First-principles data

Within rev-vdW-DF2, the barrier-top configuration for H diffusion into ferromagnetic Ni(111) (the most weakly bound atom of an adsorbed layer of 10.5 H atoms/nm² (5 per cell), with the others left on the surface, between its most stable site on the surface and that up to 2.15 Å deep) is found to have a largest atomic displacement in the host lattice caused by all the cell's hydrogen atoms together of 0.18 Å and a host-lattice strain energy per cell due to all H atoms of 0.29 eV.
atomic fluorine on Ru(10-10) (1.4 F atoms/nm², most stable site) was studied in rev-vdW-DF2, where its Δr_max (host atoms) equals 0.07 Å and its E_strain(host) equals 0.09 eV.
a subsurface F interstitial in TiSi(210) (Si/Ti termination) (axes b < c < a, 1.0 F atoms/nm², most stable site up to 2.15 Å deep) was studied in rev-vdW-DF2 (remark: a host atom moved far off its site), where its Δr_max (host atoms) equals 1.26 Å and its E_strain(host) equals 1.52 eV.
H at a subsurface interstitial site of the Si-terminated hexagonal-phase MoSi2(10-11) surface (the most weakly bound atom of an adsorbed layer of 9.8 H atoms/nm² (7 per cell), with the others left on the surface, most stable site up to 2.15 Å deep) was studied in rev-vdW-DF2, where its largest atomic displacement in the host lattice caused by all the cell's hydrogen atoms together equals 0.41 Å and its host-lattice strain energy per cell due to all H atoms equals 1.33 eV.
Within rev-vdW-DF2, a subsurface F interstitial in CoSi(100) (Co/Si termination) (the most weakly bound atom of an adsorbed layer of 5.1 F atoms/nm² (4 per cell), with the others left on the surface, most stable site up to 2.15 Å deep) is found to have a largest atomic displacement in the host lattice caused by all the cell's fluorine atoms together of 1.01 Å and a host-lattice strain energy per cell due to all F atoms of 2.26 eV.
Within rev-vdW-DF2, subsurface interstitial H under the N-terminated ε-TaN(10-11) surface (1.2 H atoms/nm², most stable site 2.15 to 4.3 Å deep) is found to have a Δr_max (host atoms) of 0.04 Å and an E_strain(host) of 0.07 eV.
Within rev-vdW-DF2, Si-terminated PtSi(011) with subsurface interstitial S (axes b < a < c, 1.3 S atoms/nm², most stable site 2.37 to 4.73 Å deep) (remark: metastable, as a structure with a displaced host atom lies lower) is found to have a Δr_max (host atoms) of 0.96 Å and an E_strain(host) of 3.30 eV.
Within rev-vdW-DF2, interstitial P beneath the mixed Si/Ti-terminated (131) surface of C54 TiSi2 (axes a < b < c, 1.4 P atoms/nm², most stable site up to 2.15 Å deep) (remark: a host atom moved far off its site; metastable, as a structure with a displaced host atom lies over 1 eV lower) is found to have a Δr_max (host atoms) of 1.45 Å and an E_strain(host) of 3.37 eV.
a subsurface F interstitial in IrAl(110) (Al/Ir termination) (the most weakly bound atom of an adsorbed layer of 5.9 F atoms/nm² (3 per cell), with the others left on the surface, most stable site 2.15 to 4.3 Å deep) was studied in rev-vdW-DF2 (remark: a whole plane shifted sideways, so it may depend on the slab's size; metastable, as a structure with a displaced host atom lies over 1 eV lower), where its largest atomic displacement in the host lattice caused by all the cell's fluorine atoms together equals 0.79 Å and its host-lattice strain energy per cell due to all F atoms equals 4.22 eV.
subsurface interstitial F under the Si-terminated ZrSi2(021) surface (axes c < a < b, the most weakly bound atom of an adsorbed layer of 4.9 F atoms/nm² (3 per cell), with the others left on the surface, most stable site up to 2.58 Å deep) was studied in rev-vdW-DF2 (remark: metastable, as a structure with another adatom moved lies lower), where its largest atomic displacement in the host lattice caused by all the cell's fluorine atoms together equals 0.65 Å and its host-lattice strain energy per cell due to all F atoms equals 1.91 eV.
Within rev-vdW-DF2, the transition state for diffusion of F into the Si-terminated TaSi2(10-12) surface (the most weakly bound atom of an adsorbed layer of 9.8 F atoms/nm² (10 per cell), with the others left on the surface, between its most stable site up to 2.15 Å deep and that 2.15 to 4.3 Å deep) (remark: the layer reconstructs the surface, and other reconstructions may be lower; the saddle leads to a state with a displaced host atom) is found to have a largest atomic displacement in the host lattice caused by all the cell's fluorine atoms together of 2.00 Å and a host-lattice strain energy per cell due to all F atoms of 5.79 eV.
atomic N on the Al-terminated NiAl(100) surface (1.5 N atoms/nm², most stable site) was studied in rev-vdW-DF2, where its Δr_max (host atoms) equals 0.27 Å and its E_strain(host) equals 0.16 eV.